r²SCAN+rVV10 predicts that SeTi₂ (P4/nmm, no. 129) (spin polarization neglected) has an E_form of -0.9 eV per atom.
r2SCAN predicts that Hf₇Rh₃ (P6₃mc, no. 186) has an E_form of -0.5 eV per atom.
r²SCAN+rVV10 predicts that natisite-type Li₂O₅SiTi has an E_form of -3.0 eV per atom.
B3LYP gives Ba₈Bi₈In₈O₄₈Sr₇Zn (P1, no. 1) an E_form of -1.9 eV per atom.
r2SCAN gives NiO₄Te (P2₁/c, no. 14) an E_form of -1.1 eV per atom.
r2SCAN predicts that As₄Mg₃Pd₇ (C2/m, no. 12) has an E_form of -0.5 eV per atom.
r2SCAN gives CaF₄S₂Y₂ (I4/mmm, no. 139) an E_form of -3.7 eV per atom.
r2SCAN predicts that CN₂Zr₈ (C2/m, no. 12) has an E_form of -0.9 eV per atom.
r2SCAN predicts that AgMg2InSe4 (Cm) has an E_form of -1.0 eV per atom.
r²SCAN+U gives LaMo₁₆O₄₈Y₁₅ (Cm, no. 8) an E_form of -3.0 eV per atom.
r2SCAN predicts that CaCu₂O₄ (I4₁/a, no. 88) has an E_form of -1.5 eV per atom.
r²SCAN+U gives MgNi₄O₈ (Imm2, no. 44) an E_form of -1.2 eV per atom.
r²SCAN+rVV10 gives S₃TaTl (Pnma, no. 62) an E_form of -1.0 eV per atom.
HSE06 gives InS (Pnnm, no. 58) an E_form of -0.6 eV per atom. Measurements on it find a formation enthalpy of -138.1 kJ/mol, or -0.7157 eV/atom (298.15 K).
r2SCAN gives Mg2CdZnS4 (I-42m) an E_form of -1.3 eV per atom.
r2SCAN predicts that Fe₃GaNi₄ (P4/mmm, no. 123) has an E_form of -0.2 eV per atom.